outward diffusion of F at the Mo(100) surface (1.3 F atoms/nm², from its most stable site up to 2.15 Å deep to that on the surface) was studied in RPBE + harmonic transition-state theory on rescaled rev-vdW-DF2 geometries and vibrations (remark: not checked against measurements), where its log10 of the rate constant in s⁻¹ (200 °C) equals 9.3, its log10 of the rate constant in s⁻¹ (300 °C) equals 9.8 and its log10 of the rate constant in s⁻¹ (400 °C) equals 10.2.

*Mo(HCl)(NH) → *Mo(NH) + *HCl on β-Mo2N(001) (Mo/N-terminated) was studied in harmonic transition-state theory on r2SCAN+rVV10//rev-vdW-DF2 (remark: the same calculation in rev-vdW-DF2 missed its lab check on barriers; the program warned about an electronic state), where its log10 of the backward rate constant in s⁻¹ (300 °C, per site at unit coverages) equals 10.0.

The reaction O-H* + AlMe3 → O-AlMe2* + CH4 (first ligand exchange) on SiO2(10-10) face of α-quartz with a vicinal silanol density of 7.6 per nm² (A = 1.31 nm² per surface cell) was studied in transition-state theory on RPBE//r2SCAN+rVV10 (remark: r2SCAN+rVV10 missed its lab check on barriers), where its log10 of the rate of crossing the barrier in s⁻¹ (from the gas at 1 Torr, per free site, 200 °C) equals -4.4, its log10 of the rate of crossing the barrier in s⁻¹ (from the gas at 1 Torr, per free site, 300 °C) equals -3.8 and its log10 of the rate of crossing the barrier in s⁻¹ (from the gas at 1 Torr, per free site, 400 °C) equals -3.3.

Within HSE06, F incorporated on the O sublattice next to Ca incorporated on the Y sublattice in cubic O3Y2 in Ia-3 (charge -1, spin 1/2, on the Y site with 6 O at a mean 2.28 Å, about C1 symmetry, nucleus: Y with 5 O at 2.22 to 2.33 Å and 1 F at 2.42 Å, 4.0 Å from the atom with the most spin) (remark: hardly checked against measurements for such a metal; the orbital term is left out, and may be large; the isotropic part lacks core polarization) is found to have a principal ⁸⁹Y hyperfine value (smallest in size) of -29.1 MHz, a principal ⁸⁹Y hyperfine value (middle in size) of -29.9 MHz and a principal ⁸⁹Y hyperfine value (largest in size) of -39.8 MHz.